DFT results

Ba-Sr-Cu compound BaSr₂Cu [R3m, #160], point defect Va_Cu⁰, 28-atom host supercell by r²SCAN+rVV10 → density of states within about 0.4 eV of the Fermi level 1.027 states/eV per atom
GeSi₁₁C₂ [Cm, #8] by GFN1-xTB (tight binding) → density of states within about 0.4 eV of the Fermi level 0.091 states/eV per atom
Sr-Ca-Al compound Sr₂CaAl₉ [R3̄m, #166], point defect Ba_Sr, 1/8 substitution by HISS → density of states within about 0.4 eV of the Fermi level 0.324 states/eV per atom
HfNbCN [P3m1, #156], (112̄0)-oriented surface, 7.8 Å thick film by HSE06 (remark: doubtful: it includes the strain energy of another functional's geometry) → surface energy 3.12 J/m2
Sc-Zr-Ni compound ScZrNi₂ [Fm3̄m, #225] by SevenNet-l3i5 (machine-learned potential) → longitudinal speed of sound in a polycrystal 4.991 km/s, transverse speed of sound in a polycrystal 2.153 km/s, elastic Debye temperature 285.0 K
Rb₂VF₂Cl₄ [C2/m, #12] by CHGNet 0.3.0+D3(BJ) (machine-learned potential) → volume 24.9 Å³/atom
Zr-Os-Fe-Sn compound ZrOsFeSn [P4̄3m, #215] by r²SCAN → volume 16.0 Å³/atom
hafnium sulfide (HfS₂) [R3̄m, #166], free-standing 2D crystal, 1-layer-thick film by MGGAC → ionization energy 7.12 eV
CsMnTe2 [P-1], Pb substituting for Mn, 1 in 8 by PBE0 (remark: doubtful: the moment doesn't fit the electron count, so bands are partly filled on this k-mesh) → calculated widest gap near the Fermi level 0.765 eV, calculated gap between filled and empty levels 0.000 eV, net spin moment of the cell 4 μB, largest spin moment on one atom 4.248 μB
Hg₈STe₇ [Fmm2, #42], point defect Ag_Hg (site 2 of 4), 1/16 substitution by vdW-DF3-opt2 → substitution energy 0.38 eV
cesium ruthenium oxide (Cs₄RuO₄) [C2/m, #12] by MACE-MPA-0 (machine-learned potential) → lowest optical phonon at the zone centre (negative if imaginary) 47.87 cm⁻¹
Ag-In compound Ag₂In [Pnma, #62], (010)-oriented surface, 8.4 Å thick film by optPBE-vdW → work function 4.32 eV